{"compound": "single Cr atom adsorbed on suspended single-layer black phosphorus", "method": "r2SCAN+rVV10 + SOC", "remark": "depends on the cell's size; the same atoms are lower as another defect; such values missed their lab check", "acceptor ionization energy (0/−) [eV]": 1.24, "acceptor level (0/−) below Ec [eV]": -0.21, "(0/-1) charge transition level relative to the vacuum level [eV]": -3.95}
{"compound": "extra Ti atom in OSG (SiCOH) in which one quarter of the bridges are CH2", "system": "mean over the most stable site of each cell", "method": "PBEsol on r2SCAN geometries", "remark": "not checked against measurements; the glass is a bond-switching model; inside a band", "triple donor level (3+/2+) above Ev [eV]": -0.16}
{"compound": "zinc-blende InP", "space_group": "F-43m", "system": "Cu on In's site, net spin 1 μB at charge -1 and 0 μB at charge -2", "method": "HSE06", "double acceptor level (−/2−) above Ev [eV]": 0.67, "double acceptor level (−/2−) below Ec [eV]": 0.68}
{"compound": "quartz (SiO2)", "space_group": "P3221", "system": "interstitial B, spin magnetic moments of 1 and 0 μB in charge states 0 and -1, respectively, metastable in charge state -1", "method": "HISS", "remark": "one charge is never the lowest (negative U); this method missed its lab check", "acceptor ionization energy (0/−) [eV]": 6.84, "acceptor level (0/−) below Ec [eV]": 2.13}
{"compound": "InAl3As4", "space_group": "P-43m", "system": "Mg on Al's site, an ordered alloy", "method": "r2SCAN with HSE06 band edges", "remark": "may be too deep; only probably shallow; this method missed its lab check", "acceptor ionization energy (0/−) [eV]": 0.12, "acceptor level (0/−) below Ec [eV]": 2.03}
{"compound": "YAl3N4", "space_group": "Cm", "system": "Pd replacing Al, ordered alloy, Wyckoff position 2a, coordinated by 4 N at an average distance of 1.95 Å", "method": "G0W0 from r2SCAN + r2SCAN relaxation energies", "remark": "less sure for a partly filled d or f shell; the host's gap may be too narrow; not converged with the cell's size; not checked against measurements", "triple acceptor level (2−/3−) above Ev [eV]": 3.34}
{"compound": "GaAlSb2", "space_group": "P-4m2", "system": "interstitial Ag, ordered phase of the alloy", "method": "HSE06", "remark": "a lower state may be missing; the guest may have taken a host atom's site; spin-orbit coupling matters here, and is left out; less sure for a partly filled d or f shell; this method missed its lab check", "transition level (+/−) above Ev [eV]": 0.92, "transition level (+/−) below Ec [eV]": 0.17}
{"compound": "h-BN", "system": "B vacancy, total magnetic moment 1 μB for q = 0 and 2 μB for q = -1", "method": "HSE06", "remark": "may be a broken-symmetry spin state", "acceptor ionization energy (0/−) [eV]": 1.60, "acceptor level (0/−) below Ec [eV]": 3.95}
{"compound": "interstitial Ir atom in a-SiOₓ (x = 1.75)", "system": "mean over the most stable site of each cell", "method": "r²SCAN", "remark": "not checked against measurements; the glass is a bond-switching model; a charge between them is left out, as it didn't stay on the guest; inside a band", "transition level (3+/+) above Ev [eV]": -0.14}
{"compound": "K adatom on free-standing monolayer GaSe", "method": "HSE06", "remark": "such values missed their lab check", "transition level (+/−) above Ev [eV]": 2.50, "transition level (+/−) below Ec [eV]": 0.35, "(+1/-1) charge transition level relative to the vacuum level [eV]": -3.82}
{"compound": "diamond-cubic Ge", "space_group": "Fd-3m", "system": "In on Ge's site next to a vacancy of Ge, net spin 0 μB at charge -1 and 1 μB at charge -2", "method": "HISS", "remark": "it has rearranged away from the named sites; the spin is unsure; this method missed its lab check", "double acceptor level (−/2−) above Ev [eV]": 0.47, "double acceptor level (−/2−) below Ec [eV]": 0.59}
{"compound": "monoclinic As2Se3", "space_group": "P21/c", "system": "interstitial Au", "method": "r2SCAN+rVV10 with HSE06 band edges", "remark": "a lower state may be missing; spin-orbit coupling matters here, and is left out; less sure for a partly filled d or f shell; a charge may not be stable", "double donor level (2+/+) above Ev [eV]": 0.14, "double donor level (2+/+) below Ec [eV]": 1.86}
{"compound": "MgZnSe2", "space_group": "P-4m2", "system": "interstitial Mn, an ordered alloy", "method": "r2SCAN+rVV10 with HSE06 band edges", "remark": "a lower state may be missing; less sure for a partly filled d or f shell; the host's gap may be too narrow", "double donor level (2+/+) above Ev [eV]": 1.93, "double donor level (2+/+) below Ec [eV]": 1.01, "donor level (+/0) above Ev [eV]": 2.93, "donor ionization energy (+/0) [eV]": 0.01}
{"compound": "Al7BN8", "space_group": "Cm", "system": "Pt replacing Al, ordered-alloy cell, site 4b, N coordination number 4, mean interatomic distance to these N atoms 1.90 Å", "method": "r2SCAN with HSE06 band edges", "remark": "spin-orbit coupling matters here, and is left out; less sure for a partly filled d or f shell; a charge may not be stable; an unsure finite-size correction; the host's gap may be too narrow", "triple donor level (3+/2+) above Ev [eV]": 0.20, "triple donor level (3+/2+) below Ec [eV]": 4.89}
{"compound": "Al8SbAs7", "space_group": "F-43m", "system": "interstitial F, ordered phase of the alloy", "method": "DD-RSH-CAM", "remark": "a lower state may be missing; may be too deep; a less sure level; this method missed its lab check", "donor level (+/0) above Ev [eV]": 0.19, "donor ionization energy (+/0) [eV]": 1.60, "acceptor ionization energy (0/−) [eV]": 0.46, "acceptor level (0/−) below Ec [eV]": 1.33}
{"compound": "zincblende GaSb", "system": "Ba replacing Ga", "method": "G0W0 from r2SCAN + r2SCAN+rVV10 relaxation energies", "remark": "an unsure finite-size correction; not converged with the cell's size; spin-orbit coupling matters here, and is left out; a charge may not be stable; not checked against measurements", "donor level (+/0) above Ev [eV]": 0.27, "acceptor ionization energy (0/−) [eV]": 0.33}